DFT results

| formula | space group | theory | result |
|---|---|---|---|
| Li7Sn | Pm-3 | r²SCAN | V/N 19.3 A^3/atom |
| (C7H13N)(CBr4) | R3m | r2SCAN+D4 | mass density 2.25 g/cm3; formation energy ΔE_cp relative to the most competing phases 219 meV per atom |
| PuPtAs | P63/mmc | r²SCAN | largest site-resolved magnetic moment 4.99 μ_B; magnetization 0.00 T; modulus of the electron spin polarization P(E_F) 0.0 %; energy of the lowest non-ferromagnetic order relative to the ferromagnetic state -17 meV per magnetic atom |
| Mn2FePt | P4/mmm | PBE | largest site-resolved magnetic moment 3.20 μ_B; magnetization 0.39 T; modulus of the electron spin polarization P(E_F) 45 % |